formula, case, theory, remark, result
"reaction of adsorbed N,N'-dimethylacetamidinate with adsorbed CH3OH to give adsorbed N,N'-dimethylacetamidine and adsorbed CH3O on Ru(0001)", "HMe-amd: N,N'-dimethylacetamidine, Me-amd: N,N'-dimethylacetamidinate", harmonic transition-state theory on RPBE//rev-vdW-DF2, -, log10 of the forward rate constant in site⁻¹ s⁻¹ at 200 °C and unit coverages 7.7; log10 of the forward rate constant in site⁻¹ s⁻¹ at 300 °C and unit coverages 8.3; log10 of the forward rate constant in site⁻¹ s⁻¹ at 400 °C and unit coverages 8.6; log10 of the reverse reaction rate per site in s⁻¹ at unit coverages and 300 °C 10.1
reaction cyclo[C(CH3)(O)CHCHCHCHCH]* → PhMe* + O* on Mo(110), -, harmonic transition-state theory on r2SCAN+rVV10//rev-vdW-DF2, the same calculation in rev-vdW-DF2 missed its lab check on barriers, log10 of the forward rate constant in s⁻¹ at 200 °C 11.9; log10 of the forward rate constant in s⁻¹ at 300 °C 12.2; log10 of the forward rate constant in s⁻¹ at 400 °C 12.4; log10 of the reverse reaction rate per site in s⁻¹ at unit coverages and 300 °C -5.0